compound	symmetry	case	theory	remark	valence band maximum below the vacuum level [eV]
Mn2ZrWO8(0 1 0)	Cmmm	7.0 Å film	r2SCAN	not the ground state	6.72
lanthanum orthovanadate(0 0 1)	I41/a	11.9 Å film	HSE06	-	7.82